Simulation summary

MgBeZn2S4 in R3m was studied in GGA-PBEsol (remark: without LO-TO splitting), where its highest Γ-point phonon frequency equals 597 cm⁻¹. antiperovskite AgMn₃N in Pm3̄m, no. 221 was studied in r²SCAN (remark: not the ground state; without LO-TO splitting), where its highest Γ-point phonon frequency equals 588 cm⁻¹. Within r²SCAN, GaAlWO<sub>6</sub> in P-31c, no. 163 (remark: without LO-TO splitting) is found to have a highest Γ-point phonon frequency of 834 cm⁻¹. Ba<sub>2</sub>Zn<sub>4</sub>AlGaSn<sub>2</sub> in Amm2, no. 38 was studied in GGA-PBEsol (remark: without LO-TO splitting), where its highest Γ-point phonon frequency equals 263 cm⁻¹.